At the r2SCAN meta-GGA level, Li₃MnPtO₆ in C2, #5 shows a site moments (Mn) of 2.48 μB and a site moments (Pt) of -0.27 μB.